Ti3Cr2C2N3 [I4mm] (at 4 GPa) was studied in DFT-PBEsol, where its unit cell dimension a equals 2.932 Å, its c-axis length equals 20.80 Å, its crystallographic density D_x equals 5.828 g/cm³, its ⟨d_NN⟩ equals 2.046 Å, its shortest Ti nearest-neighbour distance equals 2.056 Å and its maximum distance from Ti to its first-shell neighbors equals 2.145 Å.
Within DFT-r2SCAN, ScAl6BN8 [P3m1] is found to have a unit cell dimension a of 3.095 Å, a c-axis length of 19.98 Å, a crystallographic density D_x of 3.305 g/cm³ and a ⟨d_NN⟩ of 1.841 Å.